First-principles data

## scandium gallium aluminum oxide ScGa2AlO6 [R3]
SevenNet-l3i5 (machine-learned potential) results
elastic stiffness constant C44: 75.60 GPa
Hill-averaged Poisson ratio: 0.307
longitudinal sound velocity vl (polycrystalline): 7.772 km s⁻¹
polycrystalline shear wave velocity: 4.103 km s⁻¹
Debye temperature from elastic constants: 631.0 K